Calculated properties

Within DFT (r2SCAN), the (010) surface of Al2GaAs3 (space group Imm2) (18.3 Å film) is found to have a surface energy of 0.9 J/m2. Within DFT-PBE, a (112̄0) slab of In₂AlAs₃ (space group P3m1) (4.3 Å film) is found to have a surface energy of 0.4 J/m2. A (0001) slab of MnZn₃ (space group P6₃/mmc) (6.5 Å film) was studied in PET-OMat-S (machine-learned potential), where its surface energy equals 0.9 J/m2. Within PET-OMAD-S (machine-learned potential), the (111) surface of CaCl2 (space group Fm-3m) (15.3 Å film) is found to have a surface energy of 0.2 J/m2. A (101̄0) slab of L11 NiCu (space group R3̄m) (5.7 Å film) was studied in DFT-PBE (remark: doubtful: it includes the strain energy of another functional's geometry), where its surface energy equals 1.9 J/m2. Within r²SCAN+rVV10, a (010) slab of Ni₅CuAl₆ (space group Cmmm) (18.3 Å film) (remark: doubtful: it includes the strain energy of another functional's geometry) is found to have a surface energy of 2.0 J/m2. Within rigid-ion Morse (force field), the (001) surface of SnGeO4 (space group P2/c) (10.1 Å film) is found to have a surface energy of 2.0 J/m2. A (112̄0) slab of AlBAs₂ (space group R3m) (5.5 Å film) was studied in SevenNet-l3i5 (machine-learned potential), where its surface energy equals 0.4 J/m2. Within DFT (LDA), the (010) surface of RbKRe4As4 (space group C2/m) (4.0 Å film) is found to have a surface energy of 1.4 J/m2. A (100) slab of Co₂ZrSi₂ (space group I4/mmm) (5.6 Å film) was studied in DFT-PBE (remark: doubtful: it includes the strain energy of another functional's geometry), where its surface energy equals 2.7 J/m2. Within MACE-MPA-0 (machine-learned potential), the (001) surface of α-cristobalite-like CO2 (space group P41212) (16.9 Å film) is found to have a surface energy of -0.4 J/m2. A (001) slab of α-cristobalite germanium dioxide (space group P4₁2₁2) (9.0 Å film) was studied in DFT-PBEsol, where its surface energy equals 1.6 J/m2. Within LDA (VWN), the (111) surface of fluorite-type CoSi2 (space group Fm-3m) (15.5 Å film) (remark: doubtful: it includes the strain energy of another functional's geometry) is found to have a surface energy of 1.8 J/m2. Within DFT-PBEsol, a (001) slab of cubic dititanium carbide (6.4 Å film) is found to have a surface energy of 2.2 J/m2. Within DFT-PBE, a (010) slab of GeSiO₄ (space group Pc) (7.1 Å film) is found to have a surface energy of 1.4 J/m2. Within PET-OMat-S (machine-learned potential), the (11-20) surface of Ag2Cu3Cl4Br (space group R3m) (5.9 Å film) is found to have a surface energy of 0.0 J/m2. A (100) slab of Ni₂GeSi (space group Pmn2₁) (5.1 Å film) was studied in DFT-PBE (remark: doubtful: it includes the strain energy of another functional's geometry), where its surface energy equals 1.6 J/m2. A (0001) slab of FeCo₂ (space group P3̄m1) (18.2 Å film) was studied in SevenNet-0 (machine-learned potential), where its surface energy equals 1.3 J/m2. Within DFT-PBE, a (112̄0) slab of Cu₂AlGaO₄ (space group P3̄m1) (5.9 Å film) is found to have a surface energy of 0.9 J/m2. The (11-20) surface of InScZnO4 (space group R3m) (8.5 Å film) was studied in DFT-PBEsol, where its surface energy equals 1.1 J/m2. Within MACE-MPA-0+D3(BJ) (machine-learned potential), a (101) slab of bismuth oxyselenide (space group I4/mmm) (3.7 Å film) is found to have a surface energy of 0.6 J/m2. Within DFT-PBE, a (112̄0) slab of CaTlScN₂ (space group R3m) (3.4 Å film) (remark: doubtful: it includes the strain energy of another functional's geometry) is found to have a surface energy of 1.0 J/m2. A (112̄0) slab of GaAl₃As₄ (space group P3̄m1) (5.6 Å film) was studied in DFT-PBEsol, where its surface energy equals 0.7 J/m2. A (100) slab of Ti₂SiGe₃ (space group C2) (4.3 Å film) was studied in DFT (r2SCAN) (remark: doubtful: it includes the strain energy of another functional's geometry), where its surface energy equals 1.2 J/m2.